{"compound": "gaseous CF3NF2⁻", "system": "doublet, much stretched, anion of: pentafluoromethylamine", "method": "ωB97X-D3(BJ)", "shortest C–F interatomic distance [Å]": 1.339, "C–N distance [Å]": 1.421, "shortest N–F interatomic distance [Å]": 1.404}